When an O atom (bonded to 2 In and 1 Ga at 1.84 to 2.09 Å) in amorphous InGaZnO₄ with a low mass density of 5.24 g cm⁻³ (defect-free, quenched sample 6) is calculated with LAK on r2SCAN geometries (remark: such values missed their lab check; a learned potential made the glass), the oxygen-17 quadrupolar coupling C_Q is 2.50 MHz.

When an O atom (bonded to 2 In and 1 Zn; 2.69 Å from the defect) at an O vacancy (charge +2; the missing O was bonded to 1 In, 1 Ga and 2 Zn; nearest metals Ga at 2.0 Å, Zn at 2.1 Å, Zn at 2.6 Å, In at 2.7 Å and Zn at 3.2 Å) in amorphous In-Ga-Zn oxide (In:Ga:Zn = 1:1:4) is calculated with LAK on r2SCAN geometries (remark: such values missed their lab check; a learned potential made the glass; includes a lasting rearrangement of the glass), the oxygen-17 quadrupolar coupling C_Q is 4.36 MHz.

When an O atom (bonded to 3 In and 1 Zn; 2.66 Å from the defect) at an O vacancy holding one H (charge -1; as H on metal; the missing O was bonded to 2 In and 2 Zn; nearest metals Ga at 1.6 Å, In at 1.6 Å, Zn at 2.1 Å, Ga at 3.2 Å and Zn at 3.4 Å) in amorphous 3:1:1 indium-gallium-zinc oxide is calculated with HSE06 on r2SCAN geometries (remark: such values missed their lab check; a learned potential made the glass; it may ionize in a larger cell; metals trap two of the electrons, and in HSE06 such forms are almost never as stable as charge +1), the oxygen-17 quadrupolar coupling C_Q is 3.34 MHz.

We ran LAK on r2SCAN geometries on an O atom (of a hydroxyl; neighbours In at 2.16 Å (which has 6 O), In at 2.31 Å (6 O); H at 0.969 Å; 0.97 Å from the defect) at interstitial H (charge +1; as a hydroxyl; nearest metals In at 2.6 Å, In at 2.7 Å, Zn at 2.7 Å, Zn at 2.8 Å and Zn at 3.0 Å) in amorphous In-Ga-Zn oxide (In:Ga:Zn = 2:1:2) (remark: such values missed their lab check; a learned potential made the glass) and found that its oxygen-17 quadrupolar coupling C_Q is -6.98 MHz and its asymmetry ηQ of the quadrupole coupling tensor is 0.16.

When an O atom (bonded to 1 In and 2 Ga; 3.94 Å from the defect) at an O vacancy (charge +2; the missing O was bonded to 2 In and 1 Ga; nearest metals Ga at 2.2 Å, In at 2.5 Å, In at 2.6 Å, Ga at 3.1 Å and In at 3.4 Å) in amorphous 1:4:1 indium-gallium-zinc oxide is calculated with LAK on r2SCAN geometries (remark: such values missed their lab check; a learned potential made the glass), the oxygen-17 quadrupolar coupling C_Q is 4.67 MHz.

We ran LAK on r2SCAN geometries on an O atom (bonded to 4 In; 3.74 Å from the defect) at interstitial H (charge -1; as a hydroxyl; nearest metals In at 2.4 Å, In at 2.5 Å, In at 2.5 Å, In at 2.6 Å and In at 3.1 Å) in amorphous 10:1:1 indium-gallium-zinc oxide (remark: such values missed their lab check; a learned potential made the glass; it may ionize in a larger cell; metals trap two of the electrons, and in HSE06 such forms are almost never as stable as charge +1; includes a lasting rearrangement of the glass) and found that its oxygen-17 quadrupolar coupling C_Q is -2.38 MHz.

When an O atom (bonded to 3 In and 1 Zn; 2.75 Å from the defect) at an O vacancy holding one H (charge -1; as H on metal; the missing O was bonded to 3 In and 1 Zn; nearest metals In at 1.7 Å, Zn at 2.1 Å, In at 2.5 Å, In at 2.6 Å and In at 3.4 Å) in amorphous 5:1:3 indium-gallium-zinc oxide is calculated with HSE06 on r2SCAN geometries (remark: such values missed their lab check; a learned potential made the glass; it may ionize in a larger cell; metals trap two of the electrons, and in HSE06 such forms are almost never as stable as charge +1; the sign means little, as η is near 1), the oxygen-17 quadrupolar coupling C_Q is -2.66 MHz.

We ran LAK on r2SCAN geometries on an O atom (bonded to 2 Ga and 2 Zn; 3.58 Å from the defect) at interstitial H (charge +1; as a hydroxyl; nearest metals Zn at 2.5 Å, In at 2.7 Å, Ga at 2.8 Å, Ga at 3.0 Å and In at 3.1 Å) in amorphous 3:1:2 indium-gallium-zinc oxide (remark: such values missed their lab check; a learned potential made the glass; the structure isn't a minimum in HSE06) and found that its oxygen-17 quadrupolar coupling C_Q is 3.03 MHz.

When an O atom (bonded to 3 Ga at 1.83 to 1.92 Å) in am-Ga₂O₃ (defect-free, quenched sample 3) is calculated with LAK on r2SCAN geometries (remark: such values missed their lab check; a learned potential made the glass), the oxygen-17 quadrupolar coupling C_Q is 5.05 MHz.

We ran DFT-r2SCAN on an O atom (bonded to 3 In and 1 Zn; 3.03 Å from the defect) at interstitial H (charge -1; as a hydroxyl; nearest metals In at 2.3 Å, Zn at 2.5 Å, In at 2.6 Å, Zn at 2.8 Å and In at 2.9 Å) in amorphous 4:2:3 indium-gallium-zinc oxide (remark: such values missed their lab check; a learned potential made the glass; metals trap two of the electrons, and in HSE06 such forms are almost never as stable as charge +1; includes a lasting rearrangement of the glass) and found that its oxygen-17 quadrupolar coupling C_Q is -3.25 MHz and its asymmetry ηQ of the quadrupole coupling tensor is 0.80.

When an O atom (bonded to 4 Zn; 2.89 Å from the defect) at interstitial H (charge -1; as a hydroxyl; nearest metals Zn at 2.3 Å, Zn at 2.5 Å, Zn at 2.6 Å, In at 2.7 Å and Zn at 3.0 Å) in a-InZnO (In:Zn = 1:3) is calculated with LAK on r2SCAN geometries (remark: such values missed their lab check; a learned potential made the glass; it may ionize in a larger cell; metals trap two of the electrons, and in HSE06 such forms are almost never as stable as charge +1), the oxygen-17 quadrupolar coupling C_Q is 2.39 MHz.

We ran DFT-r2SCAN on an O atom (bonded to 1 In and 3 Zn; 3.15 Å from the defect) at an O vacancy (charge +2; the missing O was bonded to 1 In and 3 Zn; nearest metals In at 2.3 Å, Zn at 2.4 Å, Zn at 2.5 Å, Zn at 2.7 Å and Zn at 3.3 Å) in a-InZnO (In:Zn = 1:2) (remark: such values missed their lab check; a learned potential made the glass) and found that its oxygen-17 quadrupolar coupling C_Q is -1.94 MHz and its asymmetry ηQ of the quadrupole coupling tensor is 0.54.

When an O atom (of a hydroxyl; neighbours Zn at 2.10 Å (which has 4 O), In at 2.21 Å (5 O), In at 2.28 Å (5 O); H at 1.007 Å; 1.01 Å from the defect) at interstitial H (charge +1; as a hydroxyl; nearest metals Ga at 2.5 Å, Zn at 2.6 Å, In at 2.7 Å, Zn at 2.8 Å and In at 3.0 Å) in amorphous 2:1:1 indium-gallium-zinc oxide is calculated with DFT-r2SCAN (remark: such values missed their lab check; a learned potential made the glass; includes a lasting rearrangement of the glass; the sign means little, as η is near 1), the oxygen-17 quadrupolar coupling C_Q is 3.97 MHz and the asymmetry ηQ of the quadrupole coupling tensor is 0.80.

When an O atom (bonded to 2 Ga and 1 Zn; 3.28 Å from the defect) at interstitial H (charge +1; as a hydroxyl; nearest metals Ga at 2.4 Å, Ga at 2.4 Å, Ga at 2.9 Å, Ga at 3.1 Å and Ga at 3.7 Å) in a-GaZnO (Ga:Zn = 1:1) is calculated with DFT-r2SCAN (remark: such values missed their lab check; a learned potential made the glass), the oxygen-17 quadrupolar coupling C_Q is 5.30 MHz and the asymmetry ηQ of the quadrupole coupling tensor is 0.68.

We ran LAK on r2SCAN geometries on an O atom (bonded to 3 In; 3.51 Å from the defect) at interstitial H (charge -1; as H on metal; nearest metals In at 1.8 Å, In at 2.2 Å, In at 2.8 Å, In at 3.4 Å and In at 3.5 Å) in am-In₂O₃ (remark: such values missed their lab check; a learned potential made the glass; usually not the lowest form at this charge) and found that its oxygen-17 quadrupolar coupling C_Q is 4.82 MHz.

We ran HSE06 on r2SCAN geometries on an O atom (bonded to 1 In and 3 Zn at 1.95 to 2.06 Å) in amorphous In-Ga-Zn oxide (In:Ga:Zn = 1:3:2) (defect-free, quenched sample 1) (remark: such values missed their lab check; a learned potential made the glass) and found that its oxygen-17 quadrupolar coupling C_Q is -3.12 MHz.

When an O atom (neighbours Ga at 1.86 Å (which has 4 O), Zn at 2.03 Å (4 O), Zn at 2.07 Å (4 O), In at 2.30 Å (4 O); 2.62 Å from the defect) at an O vacancy (charge 0; the missing O was bonded to 1 In, 1 Ga and 2 Zn; nearest metals Ga at 1.6 Å, In at 1.7 Å, Zn at 2.4 Å, Zn at 2.5 Å and Zn at 3.5 Å) in amorphous 4:1:1 indium-gallium-zinc oxide is calculated with DFT-r2SCAN (remark: such values missed their lab check; a learned potential made the glass), the oxygen-17 quadrupolar coupling C_Q is -3.18 MHz and the asymmetry ηQ of the quadrupole coupling tensor is 0.60.

When an O atom (bonded to 1 In and 3 Zn; 3.93 Å from the defect) at an O vacancy (charge +2; the missing O was bonded to 4 Zn; nearest metals Zn at 2.1 Å, Zn at 2.5 Å, Zn at 2.6 Å, Zn at 2.7 Å and Zn at 3.7 Å) in a-InZnO (In:Zn = 1:5) is calculated with HSE06 on r2SCAN geometries (remark: such values missed their lab check; a learned potential made the glass; includes a lasting rearrangement of the glass), the oxygen-17 quadrupolar coupling C_Q is 5.91 MHz.

When an O atom (bonded to 3 In and 1 Ga at 1.93 to 2.45 Å) in amorphous In-Ga oxide (In:Ga = 2:1) (defect-free, quenched sample 2) is calculated with DFT-r2SCAN (remark: such values missed their lab check; a learned potential made the glass), the oxygen-17 quadrupolar coupling C_Q is 3.50 MHz and the asymmetry ηQ of the quadrupole coupling tensor is 0.27.

We ran LAK on r2SCAN geometries on an O atom (bonded to 1 In and 2 Ga; 3.95 Å from the defect) at interstitial H (charge +1; as a hydroxyl; nearest metals Ga at 2.4 Å, Zn at 2.4 Å, Ga at 2.6 Å, In at 2.9 Å and Ga at 3.1 Å) in amorphous 1:3:6 indium-gallium-zinc oxide (remark: such values missed their lab check; a learned potential made the glass) and found that its oxygen-17 quadrupolar coupling C_Q is 4.26 MHz.

When an O atom (bonded to 1 In and 2 Ga at 1.85 to 2.14 Å) (the higher in coupling of 2 such) in amorphous 2:3:1 indium-gallium-zinc oxide (defect-free, quenched sample 2) is calculated with HSE06 on r2SCAN geometries (remark: such values missed their lab check; a learned potential made the glass), the oxygen-17 quadrupolar coupling C_Q is 6.22 MHz.